{"compound": "Al2 Ru1", "space_group": "I4/mmm", "system": "Ag on the Ru site (Ag(Ru)), -0.5% biaxial strain in the (001) plane, 1/9 doping", "method": "PBE", "remark": "doubtful", "net μ_spin per cell [μB]": 0.000, "maximum atom-resolved spin moment [μB]": 0.000}
{"compound": "Mg1 O2 Zn1", "space_group": "R3̄m", "system": "neutral Mg monovacancy (V(Mg)), 28 atoms per supercell", "method": "PBEsol", "remark": "doubtful: the moment doesn't fit the electron count, so bands are partly filled on this k-mesh", "net μ_spin per cell [μB]": 1.694, "maximum atom-resolved spin moment [μB]": 0.136}
{"compound": "Mg3AsSb", "space_group": "Pm", "system": "Sn substituting for As, 1 in 6", "method": "HSE06", "remark": "doubtful", "net μ_spin per cell [μB]": 0.992}
{"compound": "In5PAs3Sb", "space_group": "Cm", "system": "neutral As vacancy (site 2 of 3), 30-atom cell", "method": "PBE+D3", "remark": "doubtful", "net μ_spin per cell [μB]": 0.210, "maximum atom-resolved spin moment [μB]": 0.036}
{"compound": "O4 Si1 Ti1", "space_group": "Cmmm", "system": "Nb on the Ti site (Nb(Ti)), on 1 of 4 sublattice sites", "method": "PBE", "remark": "doubtful: the moment doesn't fit the electron count, so bands are partly filled on this k-mesh", "net μ_spin per cell [μB]": 0.601, "maximum atom-resolved spin moment [μB]": 0.184}
{"compound": "Cr2 Mo1 Si6", "space_group": "C222", "system": "Ta on the Mo site (Ta(Mo)), on 1 of 4 sublattice sites", "method": "PW91", "remark": "doubtful", "net μ_spin per cell [μB]": 0.481, "maximum atom-resolved spin moment [μB]": 0.084}
{"compound": "Ga2 In1 N3", "space_group": "P3m1", "system": "Mn on the Ga site (Mn(Ga)) (site 1 of 4), on 1 of 12 sublattice sites", "method": "r²SCAN", "net μ_spin per cell [μB]": 4, "maximum atom-resolved spin moment [μB]": 3.624}
{"compound": "Cl1 I1 Pb1", "space_group": "Pnma", "system": "Te on the Cl site (Te(Cl)), on 1 of 8 sublattice sites", "method": "r²SCAN", "net μ_spin per cell [μB]": 1, "maximum atom-resolved spin moment [μB]": 0.374}
{"compound": "Y2ScIn3N6", "space_group": "C2", "system": "C substituting for N (site 3 of 3), 5.56% C", "method": "WC", "remark": "doubtful", "net μ_spin per cell [μB]": 0.172, "maximum atom-resolved spin moment [μB]": 0.101}
{"compound": "Ca1 F4 Mg1", "space_group": "P4/mmm", "system": "Na on the Ca site (Na(Ca)), on 1 of 4 sublattice sites", "method": "PBEsol", "remark": "doubtful: the moment doesn't fit the electron count, so bands are partly filled on this k-mesh", "net μ_spin per cell [μB]": 0.810, "maximum atom-resolved spin moment [μB]": 0.060}
{"compound": "Mg1 S3 Zn2", "space_group": "R3m", "system": "Ga on the Zn site (Ga(Zn)) (site 1 of 2), on 1 of 8 sublattice sites", "method": "PBEsol", "remark": "doubtful: the moment doesn't fit the electron count, so bands are partly filled on this k-mesh", "net μ_spin per cell [μB]": 0.630, "maximum atom-resolved spin moment [μB]": 0.133}
{"compound": "Al1 Sb2 Sc1", "space_group": "R3m", "system": "Ca on the Sc site (Ca(Sc)), on 1 of 7 sublattice sites", "method": "HSE06", "remark": "doubtful", "net μ_spin per cell [μB]": 1}
{"compound": "Al1 In1 Se1 Te1", "space_group": "P3m1", "system": "Co on the In site (Co(In)) (next to 1 Al and 3 Te), on 1 of 8 sublattice sites", "method": "LDA", "remark": "doubtful", "net μ_spin per cell [μB]": 0.219, "maximum atom-resolved spin moment [μB]": 0.275}
{"compound": "In4 S1 Se2 Te1", "space_group": "P3m1", "system": "P on the Se site (P(Se)) (site 2 of 2), with 12.5% phosphorus", "method": "PBE+D3(BJ)", "remark": "doubtful: the moment doesn't fit the electron count, so bands are partly filled on this k-mesh", "net μ_spin per cell [μB]": 0.555, "maximum atom-resolved spin moment [μB]": 0.042}
{"compound": "C3 Ge1 O8", "space_group": "C2", "system": "Ga on the C site (Ga(C)) (site 2 of 2), on 1 of 6 sublattice sites", "method": "TPSS", "net μ_spin per cell [μB]": 1, "maximum atom-resolved spin moment [μB]": 0.157}
{"compound": "CoAl2O4", "space_group": "Fd-3m", "system": "Ga substituting for Co, 1 in 8", "method": "r²SCAN", "remark": "doubtful: the moment doesn't fit the electron count, so bands are partly filled on this k-mesh", "net μ_spin per cell [μB]": 2.6, "maximum atom-resolved spin moment [μB]": 2.381}